| Compound | Symmetry | Theory | Average volume per atom [Å^3/atom] |
|---|---|---|---|
| Os2Se5 | C2/m | DFT (PBEsol) | 22.8 |
| Ga5P4As | I-4m2 | PET-OMAD-S (machine-learned potential) | 20.6 |